Computed values

According to vdW-DF-C09, Hf3NbS8 [P-4m2] (remark: doubtful: it includes the strain energy of another functional's geometry) has a formation energy from the elements of -1.39 eV/atom.
According to PBEsol, CoPdSbAs [Pmm2] (-1.2% biaxial strain in the (001) plane) has an atomic volume of 16.5 Å³ per atom.
At the PBE level, CuGaBTe4 [I-4] shows an atomic volume of 26.5 Å³ per atom.
At the PBEsol level, Pb$_{2}$BiTaO$_{6}$ [Amm2] (remark: doubtful: it includes the strain energy of another functional's geometry) shows a formation energy from the elements of -1.67 eV/atom.